Computed values

We ran r2SCAN+rVV10 on vacancy-compensated Mg-doped ZrO$_2$ (monoclinic, P21/c) with 3.12% Mg on cation sites and 1.56% vacancies on O sites (ε$_{xx}$ = ε$_{yy}$ = +2% referred to the polar phase's (111) plane, this phase's own lowest-energy orientation, one SQS realization, Zr$_{31}$MgO$_{63}$) (remark: not checked against measurements) and found that its shortest lattice parameter of the pseudocubic cell is 4.978 Å, its median of the three pseudocubic lattice parameters is 5.136 Å and its maximum pseudocubic lattice parameter is 5.330 Å.
We ran LAK + defect scattering theory on chlorine displaced off-center from the hafnium lattice site in HfSi$_2$ in Cmcm, No. 63 (remark: not checked against measurements) and found that its orientationally averaged specific residual resistivity (dilute limit) is 80.8 μΩ cm per at.%.
We ran scalar-relativistic PBE0 on a single gas-phase pair of neutral F and Bi atoms (lowest state found, classical two-body scattering using the repulsive portion of V(R), COM collision energy) (remark: not checked against measurements) and found that its momentum-transfer cross section at 100 eV is 3.55 Å², its momentum-transfer cross section at 300 eV is 2.17 Å², its momentum-transfer cross section at 1000 eV is 1.11 Å² and its momentum-transfer cross section at 3000 eV is 0.542 Å².
When an O atom (bonded to 4 Zn; 3.02 Å from the defect) at an O vacancy (charge 0; the missing O was bonded to 1 In, 1 Ga and 2 Zn; nearest metals Ga at 1.7 Å, Zn at 1.7 Å, Zn at 1.9 Å, In at 2.8 Å and Ga at 3.5 Å) in amorphous oxide with a metal composition of In:Ga:Zn = 1:3:6 is calculated with LAK on r2SCAN geometries (remark: such values missed their lab check; a learned potential made the glass; the sign means little, as η is near 1), the ¹⁷O quadrupolar coupling constant C_Q is 1.09 MHz.
When interstitial Sn diffusion in Si$_2$W in I4/mmm, No. 139 is calculated with RPBE on r2SCAN geometries (remark: not checked against measurements; a lower, disordered structure isn't counted), the E$_m$ in the (001) plane is 2.27 eV and the upper limit on the migration energy for diffusion in all three dimensions is 3.46 eV.
When the aqueous cleavage of the Si-O bond of Si(OH)2F-OSiH3 (a cluster model of SiO2) by water (helped by acetic acid) (explicit solvation by 3 further H2O, 1 mol dm⁻³ etchant, by an associative mechanism) is calculated with ωB97M-V/SMD//B3LYP-D4 (remark: this method missed its lab check), the ΔG$_{TS4}$ relative to the sum of the isolated reactants (Si-O scission, T = 25 °C) is 52.9 kJ/mol and the Gibbs free energy of the product complex relative to the separated reactants at 25 °C is 22.4 kJ/mol.
When an O atom (bonded to 1 In, 2 Ga and 1 Zn; 3.34 Å from the defect) at interstitial H (charge -1; as H on metal; nearest metals Ga at 1.7 Å, Ga at 1.7 Å, Ga at 2.8 Å, Ga at 3.1 Å and Zn at 3.3 Å) in amorphous oxide with a metal composition of In:Ga:Zn = 2:1:1 is calculated with DFT-r2SCAN (remark: such values missed their lab check; a learned potential made the glass; usually not the lowest form at this charge), the ¹⁷O quadrupolar coupling constant C_Q is 2.88 MHz and the EFG tensor asymmetry is 0.89.
We ran ωB97M-V//r2SCAN+rVV10 on the reaction Ga(CH3)3(g) → Ga(CH3)2* + CH3* (dissociative adsorption; Ga(CH3)2 goes to the N atom and CH3 to the Ga atom) at two top atoms that surface each other across a trough (bare Ga and bare N) on bare GaN(10$\bar{1}$0) surface (1.32 nm² surface cell) (remark: not checked against measurements) and found that its precursor-state adsorption energy before reaction (negative = bound) is -1.75 eV and its ΔE$_{rxn}$ from the separated reactants to the product is -2.06 eV.